DFT results

Formula	Case	Functional	Remark	Minimum non-bonding separation of adsorbate Cl from surface H [Å]	Largest change in W-Cl bond length on adsorption [Å]
WCl5 adsorbed on CH3-terminated Si(111), with one CH3 on each top Si atom	coverage 0.87 per nm², intact	r²SCAN+rVV10	the gap nearly closes, so it's sensitive to the cell and method	2.95	0.034